At the r2SCAN meta-GGA level, HfTiN (Pmn21) shows a logarithmic mean energy of the phonons that couple in r2SCAN of 27.7 meV, a London penetration depth without defects in r2SCAN of 64 nm, a coherence length without defects of 377 nm, a spread of the superconducting gap over the Fermi surface in r2SCAN of 67 % and a product of λ and the phonons' mean square energy in r2SCAN of 638 meV².